Computed values

beta-Ga2O3 (C2/m) containing 1.6×10²¹ niobium atoms per cubic centimeter in place of 4.17% of its gallium atoms, periodic neutral impurity centers of C1h symmetry, 6 O in the first coordination shell, pristine r2SCAN lattice vectors, non-SOC calculation
functional: TASK on r2SCAN geometries
remark: not checked against measurements; dopant states pin the Fermi level, so the carrier count is an estimate
mean energy of the minority-spin Nb d level in the conduction band (above the valence band edge): 6.84 eV
bottom of the minority-spin Nb d level in the conduction band (above the valence band edge): 6.44 eV
top of the minority-spin Nb d level in the conduction band (above the valence band edge): 7.23 eV
filling of the minority-spin CB level with Nb d character: 0.0 %
share on Nb of the minority-spin Nb d level in the conduction band: 60 %